First-principles data

## GaN, Li–In defect pair (Li_Ga–In_Ga), charge -1, spin 1/2, about Cs symmetry, nucleus: Ga with 4 N at 1.93 to 1.96 Å, 1.94 Å from the atom with the most spin, mean of 2 alike
DD-PBE0 on HSE06 geometries results
⁶⁹Ga quadrupole coupling constant: 15.2 MHz
spin density integrated over the atom's Voronoi cell: -0.005 electrons

## beta-Ga2O3 (C2/m), Li on Ga's site next to interstitial H, charge 0, spin 1/2, on the Ga site with 4 O at a mean 1.84 Å, about C1 symmetry, nucleus: Ga with 4 O at 1.82 to 1.86 Å, 3.3 Å from the atom with the most spin
PBEsol on HSE06 geometries results
⁶⁹Ga quadrupole coupling constant: 16.8 MHz
spin density integrated over the atom's Voronoi cell: -0.001 electrons